r²SCAN+SOC gives orthorhombic HfTi2Ga4 (space group #71) (at 16 GPa) a density of states within about 0.2 eV of the Fermi level of 0.379 states/eV per atom.